Crystal	Space group	Theory	Result
GdMgIn	#189	r2SCAN	volumetric mass density 6.32 g/cm³; cohesive energy 3.19 eV atom⁻¹; density of states at the Fermi energy 0.15 per eV per atom
Ti<sub>3</sub>InB<sub>4</sub>	#187	PBE	volumetric mass density 5.53 g/cm³; signed distance to the hull of all other phases (positive above) 7 meV atom⁻¹; cohesive energy 6.25 eV atom⁻¹; density of states at the Fermi energy 0.29 per eV per atom
Li<sub>6</sub>NH<sub>3</sub>	#223	PBE	volumetric mass density 0.81 g/cm³; signed distance to the hull of all other phases (positive above) 80 meV atom⁻¹; cohesive energy 2.50 eV atom⁻¹
Pa<sub>2</sub>Ru<sub>2</sub>Sn	#127	r2SCAN	volumetric mass density 12.61 g/cm³; signed distance to the hull of all other phases (positive above) -12 meV atom⁻¹; cohesive energy 6.33 eV atom⁻¹; density of states at the Fermi energy 0.78 per eV per atom
BaGaSiH	#156	r2SCAN	volumetric mass density 4.72 g/cm³; signed distance to the hull of all other phases (positive above) -10 meV atom⁻¹; cohesive energy 3.50 eV atom⁻¹
KScCl<sub>3</sub>	#62	r2SCAN	volumetric mass density 2.45 g/cm³; signed distance to the hull of all other phases (positive above) 70 meV atom⁻¹; cohesive energy 3.94 eV atom⁻¹; density of states at the Fermi energy 0.08 per eV per atom
PdSi<sub>2</sub>Se<sub>5</sub>	#38	optB86b-vdW	volumetric mass density 4.56 g/cm³; signed distance to the hull of all other phases (positive above) 36 meV atom⁻¹
MnTiF5	C2/c	r2SCAN+U	volumetric mass density 3.47 g/cm³